First-principles data

crystal & space group & case & functional & result \\
\hline
AlNbO$_{4}$ & Cmmm, no. 65 & (100) facet, 9.5 Å thick & HSE06 & calculated min. direct gap 0.896 eV \\
Ag2AlGaTe4 & I-4 & - & LDA & direction-averaged hole mass m$_{h}$ (harmonic mean) 0.144 m₀ \\
Si5Ge3Sn2 & R3m & - & GFN1-xTB (tight binding) & isotropic shear modulus μ (Hill approximation) 25.78 GPa; isotropic Young's modulus in the Voigt–Reuss–Hill (VRH) scheme 68.79 GPa; elastic constant C$_{11}$ 100.9 GPa; elastic constant C$_{12}$ 58.74 GPa; elastic constant C$_{13}$ 41.75 GPa; elastic constant C$_{33}$ 138.5 GPa \\
KCrAs$_{2}$S$_{7}$ & C2, no. 5 & Br-on-S substitution (BrS) (site 1 of 4), 1 in every 21 substituted & r2SCAN+rVV10 & M$_{tot}$ per cell 8 μ_B; largest atomic spin magnetic moment 2.852 μ_B \\